Calculated properties

At the HSE06 level, Al on Si's site with added H near the interface of nitrided SiO2 on the polar faces of 4H-SiC (Si-face 4H-SiC(0001)/nitrided SiO2 interface 1, 0.5 Å on the 4H-SiC side) (remark: one site in one model; shallow levels aren't counted; its depth differs with its charge) shows a most stable defect charge state at the valence-band edge of 4H-SiC of 0.00 e and a defect charge state with the Fermi level at the conduction band edge of 4H-SiC of -2 e.
According to HSE06, the H interstitial near the Al2O3/4H-SiC(0001) interface (Al2O3/4H-SiC(000-1) C-face interface 2, 4.6 Å into the amorphous Al2O3, neighbours 1 O at q = +1 and 1 O at q = -1) (remark: one site in one model; shallow levels aren't counted; includes a wider rearrangement of the stack; involves a charge that breaks a bond of the interface's own; the H stays a proton, with its electrons on the stack's own atoms; its depth differs with its charge) has a most stable defect charge state at the valence-band edge of 4H-SiC of 1 e and a defect charge state with the Fermi level at the conduction band edge of 4H-SiC of -1 e.